crystal & symmetry & functional & splitting of the top two valence bands [eV] \\
\hline
CsNaHfSe3 & Cmcm & r²SCAN+rVV10 & 0.10 \\